DFT results

Compound, Symmetry, Case, Theory, Remark, Result
AlCNi3, Pm-3m, +4.5% uniaxial strain along [110], PET-OMAD-S (machine-learned potential), -, "energy relative to the unstrained cell 10.10 meV/atom; uniaxial stress, positive in tension 6.726 GPa"
HfZrSn2Te8, -, "two-dimensional crystal, biaxially strained in plane by -0.75%", PET-OMat-S (machine-learned potential), -, "energy relative to the unstrained cell 0.789 meV/atom; mean in-plane stress, positive in tension -0.351 N/m"
beta-tridymite SiO2, -, -1% strain applied along the [1-100] axis, non-SCC DFTB (tight binding), -, "energy relative to the unstrained cell 0.783 meV/atom; uniaxial stress, positive in tension -1.537 GPa"
trigonal InScAl2N4, P3m1, "biaxial ε∥ = -1%, (10-10) plane", hybrid DFT (HSE06), doubtful: it includes the strain energy of another functional's geometry, energy relative to the unstrained cell -2.185 meV/atom
cubic BaSrHfSnO6, F-43m, -0.75% strain applied along the [110] axis, DFT (PBEsol), -, "energy relative to the unstrained cell 0.635 meV/atom; uniaxial stress, positive in tension -1.790 GPa"
orthorhombic Fe4PtPdNi2, Pmm2, "biaxial ε∥ = -4.5%, (100) plane", PET-OMat-S (machine-learned potential), -, "energy relative to the unstrained cell 14.21 meV/atom; mean in-plane stress, positive in tension -6.143 GPa"
monoclinic Sn2Ge3SiN8, Cm, "biaxial ε∥ = +1.5%, (001) plane", DFT (r2SCAN), -, "energy relative to the unstrained cell 8.051 meV/atom; mean in-plane stress, positive in tension 7.701 GPa"
HfPtS2Se2, Pm, +1.5% shear strain between [010] and [100], r2SCAN+rVV10, -, energy relative to the unstrained cell 0.163 meV/atom; shear stress 0.157 GPa
tetragonal Fe7Co4Ni3, P4mm, [110]–[001] shear strain: +2.25%, EAM (force field), -, energy relative to the unstrained cell 2.140 meV/atom; shear stress 2.658 GPa
ZrSnS2Se2, Pm, +2.4% biaxial strain in the (100) plane, DFT (LDA), -, "energy relative to the unstrained cell 8.620 meV/atom; mean in-plane stress, positive in tension 2.406 GPa"
tetragonal SnCO4, I-4, "+2.4% biaxial strain parallel to (001), zero out-of-plane strain", DFT (PBE), -, "energy relative to the unstrained cell 3.196 meV/atom; mean in-plane stress, positive in tension 2.025 GPa"
Ti4HfCN4, R3m, -2.25% biaxial strain in the (0001) plane, GFN1-xTB (tight binding), -, "energy relative to the unstrained cell 13.92 meV/atom; mean in-plane stress, positive in tension -11.19 GPa"
W5Ge3, P63/mcm, "+1% biaxial strain in the (10-10) plane, other dimensions held", SevenNet-0 (machine-learned potential), -, "energy relative to the unstrained cell 2.526 meV/atom; mean in-plane stress, positive in tension 3.744 GPa"
shandite-type Ni3Tl2S2, -, "biaxial ε∥ = -1.5%, (10-10) plane", PET-OMAD-S (machine-learned potential), -, "energy relative to the unstrained cell 2.569 meV/atom; mean in-plane stress, positive in tension -1.705 GPa"
tetragonal YNbO4, I-4m2, "biaxial ε∥ = -1.2%, (100) plane", MACE-MPA-0 (machine-learned potential), -, "energy relative to the unstrained cell 3.456 meV/atom; mean in-plane stress, positive in tension -3.092 GPa"
trigonal NbSiC2, P3m1, "biaxial ε∥ = +1%, (0001) plane", DFT (PBE), -, "energy relative to the unstrained cell 2.560 meV/atom; mean in-plane stress, positive in tension 3.780 GPa"
rhombohedral ordered Sn0.125Si0.875C, R3m, "biaxial ε∥ = +0.5%, (0001) plane", PET-OMat-S+D3(BJ) (machine-learned potential), -, "energy relative to the unstrained cell 0.832 meV/atom; mean in-plane stress, positive in tension 2.480 GPa"
orthorhombic PdNiSi2, Pmn21, "biaxial ε∥ = -2%, (100) plane", PET-MAD-S 1.6 (machine-learned potential), -, "energy relative to the unstrained cell 5.631 meV/atom; mean in-plane stress, positive in tension -3.297 GPa"
tetragonal KMgScN2, P-4m2, +0.8% strain applied along the [001] axis, AM05, -, "energy relative to the unstrained cell 0.265 meV/atom; uniaxial stress, positive in tension 0.557 GPa"
rhombohedral HfTaV4, R-3m, "biaxial ε∥ = -1.5%, (11-20) plane", PET-MAD-S 1.6 (machine-learned potential), -, "energy relative to the unstrained cell 4.470 meV/atom; mean in-plane stress, positive in tension -3.086 GPa"
tetragonal InSc2AlN4, P-4m2, -1.5% strain applied along the [100] axis, MACE-MPA-0 (machine-learned potential), -, "energy relative to the unstrained cell 1.437 meV/atom; uniaxial stress, positive in tension -2.245 GPa"
Bi6TeSe5, P3m1, -1% biaxial strain in the (0001) plane, PBE+D3(BJ), -, "energy relative to the unstrained cell 1.456 meV/atom; mean in-plane stress, positive in tension -0.776 GPa"
orthorhombic Cd3TeS2, Cmc21, "+3.6% strain along [100], no Poisson relaxation", Stillinger-Weber (force field), -, "energy relative to the unstrained cell 10.52 meV/atom; uniaxial stress, positive in tension 3.307 GPa"
monoclinic ordered Ga1.5Al0.5O3, Cm, "+2% strain along [010], no Poisson relaxation", PET-MAD-S 1.6 (machine-learned potential), -, "energy relative to the unstrained cell 4.284 meV/atom; uniaxial stress, positive in tension 6.664 GPa"
SiGe, Pmma, -3% biaxial strain in the (010) plane, rSCAN, -, "energy relative to the unstrained cell 24.76 meV/atom; mean in-plane stress, positive in tension -6.327 GPa"
orthorhombic Ga3PAs2, Pmm2, "biaxial ε∥ = +3%, (100) plane", PET-OMat-S (machine-learned potential), -, "energy relative to the unstrained cell 17.48 meV/atom; mean in-plane stress, positive in tension 3.934 GPa"
rhombohedral ordered Sn0.4Ge0.3Si0.3, R3m, [11-20]–[0001] shear strain: +1.8%, SevenNet-0 (machine-learned potential), -, energy relative to the unstrained cell 0.192 meV/atom; shear stress 0.145 GPa
ScZr3Si4, Imm2, +1% biaxial strain in the (001) plane, MACE-MPA-0 (machine-learned potential), -, "energy relative to the unstrained cell 3.577 meV/atom; mean in-plane stress, positive in tension 3.159 GPa"
trigonal B2NP, P3m1, +0.5% strain applied along the [1-100] axis, GFN1-xTB (tight binding), -, "energy relative to the unstrained cell 0.285 meV/atom; uniaxial stress, positive in tension 1.998 GPa"
cubic KNbO3, Pm-3m, "+2.25% biaxial strain parallel to (001), zero out-of-plane strain", LAK, -, "energy relative to the unstrained cell 17.23 meV/atom; mean in-plane stress, positive in tension 9.379 GPa"
hexagonal InCuGa2O4, P-6m2, "biaxial ε∥ = +1.6%, (10-10) plane", MACE-MPA-0+D3(BJ) (machine-learned potential), -, "energy relative to the unstrained cell 5.600 meV/atom; mean in-plane stress, positive in tension 4.433 GPa"
wurtzite InP, -, "+4.5% strain along [0001], no Poisson relaxation", Vashishta (force field), -, "energy relative to the unstrained cell 20.94 meV/atom; uniaxial stress, positive in tension 5.526 GPa"